Computed values

crystal, space group, case, method, remark, result
HfBa2STe2Se, Immm, "under biaxial strain of +1.6% in the (010) plane, other dimensions fixed", DFT (r2SCAN), -, strain energy per atom 5.344 meV per atom; ⟨σ∥⟩ (tension positive) 1.650 GPa
CrGa, Pm-3m, +1.6% uniaxial strain along [111], MACE-MPA-0 (machine-learned potential), -, strain energy per atom 1.983 meV per atom; uniaxial stress (tension positive) 2.655 GPa
In2Ni3Pd2, C2/m, shear strain of +3% between the [100] and [010] directions, CHGNet 0.3.0 (machine-learned potential), -, strain energy per atom 1.580 meV per atom; shearing stress 1.090 GPa
Ni4Co, R-3m, -1.2% axial strain in the [0001] direction, SevenNet-l3i5 (machine-learned potential), -, strain energy per atom 1.707 meV per atom; uniaxial stress (tension positive) -4.240 GPa
SC16 GaAs, -, "under biaxial strain of +2.4% in the (001) plane, other dimensions fixed", DFT (r2SCAN), -, strain energy per atom 11.93 meV per atom; ⟨σ∥⟩ (tension positive) 3.600 GPa
NbTa3K4O12, Im-3m, (111) plane strained biaxially by -2%, r2SCAN-L, -, strain energy per atom 12.51 meV per atom; ⟨σ∥⟩ (tension positive) -7.550 GPa
AuRbSe, Cmcm, (001) plane strained biaxially by -2%, DFT (PBEsol), -, strain energy per atom 2.555 meV per atom; ⟨σ∥⟩ (tension positive) -0.648 GPa
Ti2AlN, P63/mmc, +0.8% uniaxial strain along [0001], PET-OMat-S (machine-learned potential), -, strain energy per atom 0.665 meV per atom; uniaxial stress (tension positive) 2.022 GPa
InCs2Sb, P21/m, -1% axial strain in the [010] direction, DFT (PBEsol), -, strain energy per atom 0.391 meV per atom; uniaxial stress (tension positive) -0.268 GPa
CsCl-type AlPd, -, (001) plane strained biaxially by -0.8%, DFT (PBEsol), "doubtful: the k-mesh, or the interpolation on it, may be too coarse", strain energy per atom 0.113 meV per atom; ⟨σ∥⟩ (tension positive) -0.639 GPa
Ni2CoMn, Pmmm, (001) plane strained biaxially by -0.75%, MACE-MPA-0 (machine-learned potential), -, strain energy per atom 1.561 meV per atom; ⟨σ∥⟩ (tension positive) -2.919 GPa
Sc2Mg2O5, P63/mmc, -3% axial strain in the [1-100] direction, rigid-ion Morse (force field), -, strain energy per atom 3.362 meV per atom; uniaxial stress (tension positive) -2.738 GPa